Computed values

When one chlorine atom introduced into the amorphous Mo2C structure (in one cell, at the most stable site, with nearby atoms Mo 2.34, Mo 2.41, Mo 2.44, Mo 2.54, Mo 2.70, Mo 2.95, Mo 2.99 Å away) is calculated with r2SCAN meta-GGA (remark: a most stable site has a host atom moved to another place, and a lower one may have been missed; a learned potential made the glass), the chlorine vibrational wavenumber in the fixed host (lowest of three modes) is 213 cm^-1, the middle of the three Cl normal-mode frequencies in a rigid host is 256 cm^-1 and the wavenumber of the highest of three localised chlorine modes in a rigid host is 352 cm^-1.